## Ga_1 on Pd(111)
DFT-PBEsol results
d(ad–Pd), shortest, most stable site: 2.42 Å
vertical adatom height in the most favourable adsorption site, referenced to the clean surface's outermost atom: 1.82 Å
Bader partial charge at the energetically preferred site: 0.52 e
size of the adatom's Hirshfeld spin moment at its lowest-energy binding site: 0.00 Bohr magnetons
hcp−fcc hollow-site energy difference: -0.048 eV

## parallel bilayer of HfS2 sliding from AbC AbC to AbC BcA stacking, registry given bottom first, anions in caps
optB86b-vdW results
remark: not checked against measurements
max. interlayer shear stress τ_max leaving AbC AbC stacking order: 472 MPa

## Si(100)-(2×1):H (one H per dimer atom), reaction Si-H* + Ta(NtBu)(NEt2)3 → Si-Ta(NtBu)(NEt2)2* + HNEt2 (ligand exchange on a hydrogen-ended surface), simulation cell of area 1.18 nm²
transition-state theory on rev-vdW-DF2//r2SCAN+rVV10 results
remark: not checked against measurements; crowded by its periodic images; the products lie above the transition state
log10 of the first-order rate constant in s⁻¹ for barrier crossing from the adsorbed state at 100 °C: 3.2
log10 of the first-order rate constant in s⁻¹ for barrier crossing from the adsorbed state at 200 °C: 5.3
log10 of the first-order rate constant in s⁻¹ for barrier crossing from the adsorbed state at 300 °C: 6.6
log10 of the first-order rate constant in s⁻¹ for barrier crossing from the adsorbed state at 400 °C: 7.6

## solution-phase equilibrium [Cu(NO3)(H2O)5]⁺ ⇄ [Cu(NO3)(OH)(H2O)3] + H⁺ + H2O (solvent: water), ligand, in any protonation state: nitrate
r2SCAN-D4/SMD//B3LYP-D4 with 12 explicit outer waters results
remark: the same calculation in ωB97M-V/SMD missed its lab check; the method's mean absolute error on like measurements is 2.6 log units
pKa value at 25 °C: 1.7

## the reaction cyclo[C(CH3)(SiH2)CHCHCHCH]* → cyclo[C(CH3)(SiH)CHCHCHCH]* + H* on Si-terminated HfSi(210) (axes b < c < a)
optB88-vdW//rev-vdW-DF2 results
remark: the same calculation in rev-vdW-DF2 missed its lab check
reaction barrier measured from the adsorbed reactant: 0.38 eV

## O-covered Ir(111) (0.25 ML, fcc sites, 2×2), surface O atom (bonded to Ir, and to C of the adsorbate; 0.9 Å above the adsorbate-free surface's top heavy atom) beside intact adsorbed CF3, adsorbed at a surface density of 0.98 × 10¹⁴ per cm²
RPBE ΔSCF on r2SCAN+rVV10 geometries results
remark: its lab check passed, but had no case like this; a bond of the surface opens
O 1s binding energy (referenced to the Fermi level, calibrated to one measured line): 531.02 eV

## a-InGaZnO (In:Ga:Zn = 1:3:6), O atom (bonded to 4 Zn; 3.80 Å from the defect) at an O vacancy (charge 0; the missing O was bonded to 2 Ga and 1 Zn; nearest metals Ga at 1.5 Å, Ga at 1.6 Å, Zn at 2.4 Å, Ga at 3.3 Å and Zn at 3.5 Å)
HSE06 on r2SCAN geometries results
remark: such values missed their lab check; a learned potential made the glass
¹⁷O NMR quadrupolar coupling parameter C_Q: 1.72 MHz

## monoclinic HfO2, nearest-neighbor Ti_Hf–O_i pair, charge +1, spin 1/2, about C1 symmetry, nucleus: O with 1 O at 1.36 Å, 1 Ti at 2.10 Å and 2 Hf at 2.35 to 2.37 Å, 1.36 Å from the atom with the most spin
DD-PBE0 on HSE06 geometries results
isotropic hyperfine parameter a for ¹⁷O: -21.7 MHz
axial component of the ¹⁷O hyperfine tensor, (A∥ − A_iso)/2: -39.0 MHz
¹⁷O quadrupole coupling constant: -15.0 MHz
spin density integrated over the atom's Voronoi cell: 0.200 electrons

## a-InGaZnO (In:Ga:Zn = 1:1:2), O atom (bonded to 3 In; 3.56 Å from the defect) at interstitial H (charge -1; as a hydroxyl; nearest metals Zn at 2.5 Å, Zn at 2.6 Å, Zn at 2.6 Å, Zn at 2.6 Å and In at 2.7 Å)
DFT-r2SCAN results
remark: not checked against measurements; a learned potential made the glass; it may ionize in a larger cell; metals trap two of the electrons, and in HSE06 such forms are almost never as stable as charge +1; includes a lasting rearrangement of the glass; without the cell's charged background, about 0.2 eV higher per unit of positive charge; with the core hole its sign may differ
initial-state O 1s core-level binding energy shift relative to the O average in the defect-free film: -0.35 eV
initial-state chemical shift of the O 1s XPS binding energy from the same atom's defect-free value: -0.24 eV

## Co (P6_3/mmc), self-supporting film (orientation (0001), thickness 0.79 nm), thickness: 4 atomic layers, adsorbate: O (ordered, top side only), coverage: 9.6 atoms/nm²
r2SCAN on rescaled PBEsol geometries results
highest atom-resolved magnetic moment: 1.95 Bohr magnetons
lowest site magnetic moment (largest moment taken as positive): 0.09 Bohr magnetons
net magnetic moment per 9-atom cell (sum of atomic moments): 14.55 Bohr magnetons

## zinc blende AlN co-doped with 25% Be and 25% Zr on the cation sites, zero stress, one Al24Be12Zr12N48 special quasirandom structure (SQS)
DFT (LDA) results
remark: not checked against measurements
energy relative to the rock salt phase: -12.8 meV per formula unit

## an O vacancy holding one H in amorphous Sn-Zn oxide (Sn:Zn = 1:1), charge +1, with H bonded to Sn at 1.88 Å, Sn at 1.90 Å, and 2.28 Å from the nearest O
DFT-r2SCAN results
remark: a learned potential made the glass; this method's wavenumbers just missed their lab check
top harmonic frequency among the H vibrations: 1526 cm^-1
Bader charge of the hydrogen atom: -0.42 e

## HN(CH3)2 adsorbate on the Al/Ru-terminated RuAl(110) facet
rev-vdW-DF2 results
change in zero-point vibrational energy (ZPVE) upon adsorption: 0.07 eV
Bader charge on the adsorbate (net): 0.08 e
change in work function due to adsorption of one adsorbate per 1.01 nm²: -0.94 eV
highest harmonic vibrational frequency of the adsorbate: 3343 cm^-1

## sapphire (Al2O3), Pt_Al, charge -1, spin 1, about C3 symmetry, nucleus: O with 4 Al at 1.85 to 1.99 Å, 4.8 Å from the atom with the most spin, mean of 3 alike
DFT-HSE06 results
oxygen-17 hyperfine interaction tensor eigenvalue closest to zero: -1.13 MHz
principal component of A(¹⁷O) with the second-largest magnitude: -1.15 MHz
principal component of A(¹⁷O) with the largest absolute value: -2.51 MHz
core spin-polarisation contribution to A_iso(¹⁷O): 0.28 MHz

## baddeleyite (O2Zr), nearest-neighbor Y_Zr–H_i pair, charge +1, spin 1/2, about C1 symmetry, nucleus: Zr with 7 O at 2.06 to 2.31 Å, 2.13 Å from the atom with the most spin
DD-PBE0 on HSE06 geometries results
remark: a lower, rearranged state exists; the sign means little, as η is near 1
e²qQ/h (⁹¹Zr): -24.5 MHz

## α-cristobalite SiO2(101) with a single-silanol density of 4.9 nm⁻², band of the O-H stretch of OH bonded to Si (one mode per cell) at the reacting site before the step O-MoOCl3* + NH3 → O-MoOCl2(NH2)* + HCl (earlier: MoOCl4 binds at O-H and loses Cl as HCl), simulation cell of 1.6 nm²
r2SCAN+rVV10 results
remark: such values missed their lab check in r2SCAN+rVV10
harmonic normal-mode frequency: 3810 cm^-1
anharmonic frequency (Morse estimate): 3624 cm^-1
vibrational wavenumber in the harmonic approximation with hydrogen exchanged for deuterium: 2775 cm^-1

## reaction Ru(dmpd)2* → Ru(dmpd)* + dmpd* on Ru(10-15) precovered with 5.9 CO per nm², 1.69 nm² cell, dmpd: 2,4-dimethylpentadienyl
rev-vdW-DF2 results
remark: this method missed its lab check on clean surfaces' barriers; a lower path may have been missed; DFT didn't follow the whole path
reaction barrier measured from the adsorbed reactant: 0.17 eV

## a-InGaZnO (In:Ga:Zn = 1:4:1), O atom (neighbours Ga at 1.92 Å (which has 5 O), Ga at 1.95 Å (3 O), Zn at 2.04 Å (4 O), Ga at 2.14 Å (6 O); 2.47 Å from the defect) at an O vacancy holding two H (charge 0; as two H on metals; the missing O was bonded to 1 In, 1 Ga and 1 Zn; nearest metals Ga at 1.7 Å, Zn at 2.1 Å, In at 2.3 Å, Ga at 3.3 Å and Ga at 3.7 Å)
DFT-r2SCAN results
remark: not checked against measurements; a learned potential made the glass; with the core hole its sign may differ
initial-state O 1s core-level binding energy shift relative to the O average in the defect-free film: 0.66 eV
initial-state chemical shift of the O 1s XPS binding energy from the same atom's defect-free value: 0.41 eV

## wurtzite GaN (P6_3mc), Pt_i, charge +1, spin 1/2, about C1 symmetry, nucleus: N with 3 Ga at 1.90 to 2.10 Å and 1 Pt at 1.95 Å, 1.95 Å from the atom with the most spin
DFT-HSE06 results
isotropic ¹⁴N hfcc: 13.3 MHz
¹⁴N dipolar HFCC A_dip (A∥ = A_iso + 2A_dip): 16.3 MHz
e²Qq/h (¹⁴N): -1.59 MHz
EFG asymmetry (V_xx − V_yy)/V_zz: 0.73
spin density integrated over the atom's Voronoi cell: 0.318 electrons
N_s↑ − N_s↓ in the atom's PAW sphere: 0.009 electrons

## gas-phase proton-transfer reaction GeCl2F2 + HF → GeClF3 + HCl
ωB97X-D3(BJ) results
first reactant's reacting Ge–Cl bond length: 2.09 Å
Mayer bond order of the first reactant's reacting germanium–chlorine bond: 1.15
Hirshfeld stockholder charge of the first reactant's germanium atom: 0.58 e
second reactant's reacting H–F bond length: 0.93 Å
Mayer bond index for the H-F bond that reacts in the second reactant: 0.97

## surface reaction MoO2Br2* + SiH3* → MoO2Br* + SiH3Br* on the mixed Mo/Si-terminated (110) surface of tetragonal MoSi2
rev-vdW-DF2 results
remark: this method missed its lab check; close to its periodic image, so may depend on the cell's size
activation energy relative to the separately adsorbed reactants: 0.66 eV

## gallium zinc oxide (amorphous, 5 Ga per 1 Zn), O atom (bonded to 2 Ga and 2 Zn; 2.60 Å from the defect) at an O vacancy with one H 3.9 Å away (charge +1; as H on metal; the missing O was bonded to 3 Ga; the metals nearest to the vacant site are Ga at 1.8 Å, Ga at 2.1 Å, Ga at 2.4 Å, Ga at 2.9 Å and Ga at 3.2 Å)
DFT-r2SCAN results
remark: not checked against measurements; a learned potential made the glass; without the cell's charged background, about 0.2 eV higher per unit of positive charge; with the core hole its sign may differ
initial-state O 1s core-level binding energy shift relative to the O average in the defect-free film: 0.78 eV
initial-state chemical shift of the O 1s XPS binding energy from the same atom's defect-free value: 0.38 eV

## tetragonal O3SrTi (I4/mcm), Mn_Ti, charge 0, spin 3/2, about C1 symmetry, nucleus: Ti with 6 O at 1.87 to 2.04 Å, 3.87 Å from the atom with the most spin, mean of 3 alike
PBEsol on HSE06 geometries results
remark: not checked against measurements; some of the distortion may be the host's own; its structure isn't quite that of the measured centre
C_Q(⁴⁷Ti): 11.6 MHz

## Al3Ni2 (P-3m1), suspended 0.74 nm diameter [10-10]-oriented nanowire, 22 atoms/cell, cell formula Al14Ni8
PBEsol on rescaled r2SCAN geometries results
remark: not checked against measurements; partly reconstructed from the ideal cut; a lower structure may have been missed
formation energy per atom relative to the bulk compound at 0 K (chemical potential of excess atoms taken from aluminum metal): 0.881 eV/atom
surface energy per nominal area at 0 K (excess atoms referenced to Al metal): 1.93 J/m2